Simulation summary

When cleavage fracture on (100) planes in copper dialuminide (I4/mcm) (C16 structure, cut through one atomic plane with its atoms split between the two sides, Al-terminated on both sides) is calculated with RPBE on rescaled r2SCAN geometries (remark: not checked against measurements; this cut was chosen for its relaxed work, and a flat one may break fewer bonds), the unrelaxed work of separation (both surfaces combined) is 2.70 J m⁻² and the rigid-block cohesive strength estimated at the separation of maximum traction in r2SCAN is 16.0 GPa.